compound, system, method, remark, result
unsupported (011) nanosheet comprising 8 cationic layers of orthorhombic Pca21-HfO₂, "polar c axis, 3 NH substituting for O per face in a 37 Å² surface cell", one-shot HSE06 on r2SCAN+rVV10 orbitals and geometries, this method missed its lab check; sensitive to the arrangement of H; the k-mesh can miss a band edge, "IP (bulk VBM, P⁺ surface) 5.67 eV; bulk-referenced IP on the negative side of the polarization 6.98 eV"
a free-standing (100) film of 6 cation layers cut from polar orthorhombic (Pca21) ZrO2, "polar axis c, with 3 H2O taken up on each face per 26 Å² cell", r2SCAN+rVV10, the same calculation in HSE06 missed its lab check; some molecules are loosely bound and turn easily; sensitive to the arrangement of H; the k-mesh can miss a band edge, IE from the bulk valence band edge (higher-E_vac face) 6.57 eV; E_vac − E_VBM(bulk) on the side with the lower vacuum level 6.52 eV
"t-Hf₀.₅Zr₀.₅O₂ (101) slab in vacuum (P42/nmc, 6 cation layers)", "orientation given in the axes of a 3.6 × 3.6 × 5.2 Å cell, Hf planes alternating with Zr planes, 2 H₂O per surface, in-plane cell area 45 Å²", one-shot HSE06 on r2SCAN+rVV10 orbitals and geometries, not checked against measurements; sensitive to the arrangement of H; the k-mesh can miss a band edge, E_vac − E_VBM at the surface with the higher E_vac 7.86 eV; ionisation energy on the lower-vacuum-level side 7.70 eV; electron affinity of the surface with the higher vacuum level 1.72 eV; electron affinity χ at the face with the lower vacuum level 1.56 eV; theoretical VBM–CBM gap (counting any surface states) 6.14 eV